Computed values

Al₂Cu₂Ni [No. 8] was studied in r²SCAN, where its volume equals 12.2 Å³ per atom.

In₄ScY₃ [No. 123] was studied in r²SCAN, where its volume equals 25.4 Å³ per atom.